Simulation summary

## HfSiO4(101) (zircon structure)/Ni(111) interface
r2SCAN+rVV10 with HSE06 band edges results
electron barrier: 3.73 eV

## junction between Ga0.6875In0.3125As and In0.1875Al0.375Ga0.4375As, strained to InP (001)
HSE06+SOC results
electron barrier from the first layer into the second: 0.444 eV
hole barrier from the first layer into the second: 0.178 eV
theoretical first layer's gap: 0.589 eV
theoretical second layer's gap: 1.21 eV

## Sc2O3(110) (bixbyite structure)/Os(0001) interface
r2SCAN+rVV10 results
spacing: 1.83 Å

## R-3 La4Ti3O12(01-12) on C2/m Ga2O3(100)
r2SCAN+rVV10 with HSE06 band edges results
valence offset (film less substrate): 0.541 eV
conduction offset (film less substrate): 0.869 eV

## GeSe(100) on a La2SiO5(100) substrate
r2SCAN+rVV10 results
work of separation: 0.649 J/m²
shortest distance across: 1.92 Å
interface dipole: 1.71 eV

## ZnO(0001)A with a CaF2(111) overlayer
r2SCAN+rVV10 with HSE06 band edges results
valence offset (film less substrate): -1.58 eV
conduction offset (film less substrate): 5.39 eV

## BaAg2(011) on an Al(111) substrate
r2SCAN+rVV10 results
work of separation: 1.35 J/m²
shortest distance across: 2.60 Å
contact potential: -1.75 eV

## hexagonal Co(0001) on a BaNb2O6(001) substrate
r2SCAN+rVV10 results
remark: this method failed a lab check: work of separation
work of separation: 1.46 J/m²